DFT-PBE predicts that a (001) slab of CoPdSi2 (P21) (9.3 Å thick layer) has a work function of 4.72 eV.

vdW-DF gives the (010) surface of PtPdSi2 (Pmn21) (16.6 Å film) an E_surf of 1.41 J/m².

PET-OMat-S (machine-learned potential) predicts that a (11-20) slab of NaGeN (P63mc) (7.8 Å thick layer) has an E_surf of 0.68 J/m².

DFT-PBE gives a (110) slab of MoCrB2 (I41md) (6.4 Å thick layer) (remark: doubtful) a calculated band-gap energy of 0.00 eV.

DFT-PBEsol predicts that a (010) slab of ordered NbAs0.5P0.5 (Imm2) (3.4 Å thick layer) has an ionization potential (IP) of 4.94 eV.

DFT-r2SCAN gives silicon substituting for carbon in TiZrCN (R3m) (1 of 7 replaced) a near-Fermi-level density of states (DOS, window half-width ≈ 0.4 eV) of 0.305 states/eV per atom.

DFT-r2SCAN gives oxygen substituting for nitrogen (next to 6 Zr) in ordered Hf0.25Zr0.75N (Pm-3m) (1 of 32 replaced) a near-Fermi-level density of states (DOS, window half-width ≈ 0.4 eV) of 0.300 states/eV per atom.

DFT-PBEsol gives tungsten substituting for niobium in ZrNbC2 (R-3m) (1 of 7 replaced) a near-Fermi-level density of states (DOS, window half-width ≈ 0.4 eV) of 0.302 states/eV per atom.

DFT-HSE06 gives a neutral interstitial oxygen atom in YSc2AlN4 (R3m) (32 atoms/cell) a calculated largest spacing between adjacent energy levels near the Fermi level of 1.177 eV and a calculated HOMO-LUMO gap of 1.177 eV.

r²SCAN+D4 predicts that In2AlGaP4 (Cm) has a calculated direct band gap of 1.704 eV.

HSE06@PBE predicts that a two-dimensional (2D) nanosheet of tetradymite-type Bi2Se2Te (1L nanosheet) has an ionization potential (IP) of 6.20 eV.

DFT-r2SCAN gives a (110) slab of fluorite-type PtAl2 (Fm-3m) (6.3 Å thick layer) (remark: doubtful) a work function of 4.59 eV.

DFT-PBEsol predicts that a neutral Ge vacancy (3-fold site) in SnSi4C3Ge2 (P3m1) (30-atom cell) has a near-Fermi-level density of states (DOS, window half-width ≈ 0.4 eV) of 0.150 states/eV per atom.

PBEsol+D3(BJ) gives MgAl2H8 (P-3m1) an average volume per atom of 11.5 A^3/atom.

HSE06@PBE gives a (100) slab of anatase-type ZrO2 (10.1 Å thick layer) a calculated band-gap energy of 5.67 eV. When bulk ZrO2 (phase not stated) is measured, the band gap is 5.6 eV (nominal reported gap).

DFT-PBE gives a neutral vacancy on the oxygen sublattice (site 1 of 3) in ordered Hf0.75Ti0.25O2 (C222) (36-atom cell, chemical potentials of the pure elements) a defect formation energy of 6.03 eV.